Simulation summary

BaPb2Cl6 [P-31m]
functional: r²SCAN+rVV10
electron density-of-states effective mass: 0.77 m_e
conduction band effective density of states N_c at room temperature: 1.7e+19 cm^-3
splitting between the lowest and second-lowest conduction bands: 0.80 eV
m_h*: 1.9 m_e
effective hole mass for density of states calculations: 1.8 m_e
N_V (300 K): 6.1e+19 cm^-3

IrMn₅Ti₆ [Immm, #71]
functional: r2SCAN
mean Bader atomic volume of titanium: 9.9 Å³
mean Bader atomic volume of manganese: 16.3 Å³
mean Bader atomic volume of iridium: 23.5 Å³

InK₃O₉W₂ [P-3m1, #164]
functional: r²SCAN with spin–orbit coupling
r2SCAN gap with SOC: 2.56 eV

Ga₂TiZn [P4/mmm, #123]
functional: r2SCAN
Ti 3d PDOS at E_F (states/eV/Ti atom): 0.70
Zn 3d PDOS at E_F (states/eV/Zn atom): 0.010
Ga 4s PDOS at E_F (states/eV/Ga atom): 0.016
Ga 4p PDOS at E_F (states/eV/Ga atom): 0.11

Zr2Mn3Ru [Cmcm]
functional: r2SCAN
enthalpy of formation: -0.3 eV atom⁻¹

Co₂NV₄ [Fd-3m, #227]
functional: r2SCAN
3d orbital population per V atom (occupied states): 3.9
occupied V 3d band centre relative to E_F: -2.27 eV
3d orbital population per Co atom (occupied states): 7.8
occupied Co 3d band centre relative to E_F: -2.55 eV
2p orbital population per N atom (occupied states): 4.1
occupied N 2p band centre relative to E_F: -6.14 eV

MnSe₅Zn₄ [I-4, #82]
functional: r²SCAN+rVV10
hole effective mass m_h* in the (001) plane: 1.1 m_e
hole effective mass along the c axis: 0.87 m_e

K₄O₃Zn [P-1, #2]
functional: r2SCAN
compression modulus: 30 GPa

La2PdPtZn4 [Amm2]
functional: r2SCAN
CIELAB lightness L*: 80
a* (CIELAB colour): -1
b* (CIELAB color): 3
CIELAB chroma: 3

FrPdPo [C2/m, #12]
functional: r²SCAN+rVV10
CIELAB lightness L*: 52
a* (CIELAB colour): -2
b* (CIELAB color): -5
CIELAB chroma: 6

LiTiCoGe [F-43m]
functional: r2SCAN
electron density-of-states effective mass: 12 m_e
conduction band effective density of states N_c at room temperature: 1.1e+21 cm^-3
splitting between the lowest and second-lowest conduction bands: 0.18 eV
m_h*: 1.4 m_e
effective hole mass for density of states calculations: 5.8 m_e
N_V (300 K): 3.5e+20 cm^-3

C₈H₆FNO [P2₁, #4]
functional: r²SCAN+rVV10
shortest H–N bond length: 1.02 Å
shortest C–H bond length: 1.08 Å
shortest C–O bond length: 1.23 Å
shortest C–F bond length: 1.36 Å
d_NN(C–C): 1.38 Å

MnO₆RhTe [P-31c, #163]
functional: r²SCAN+U
D(E_F): 0.34 per eV per atom

CaPtSi [P2₁3, #198]
functional: r2SCAN
shortest Pt–Si bond length: 2.31 Å
shortest Ca–Pt bond length: 3.17 Å

L12 MnPd3 [Pm-3m]
functional: r2SCAN
logarithmic volume derivative of the magnetic moment: 0.26
bulk modulus of elasticity: 162 GPa

GdPtSn [P-62m, #189]
functional: r2SCAN
logarithmic volume derivative of the magnetic moment: 0.04
bulk modulus of elasticity: 115 GPa